SrNi₂P₂ (space group I4/mmm) | r2SCAN | rigidity modulus 43.2 GPa | Young's modulus 110 GPa | Poisson ratio 0.27 | density 5.28 g/cm^3 | bulk modulus −V(∂P/∂V) 78.0 GPa | universal anisotropy index A^U 1.0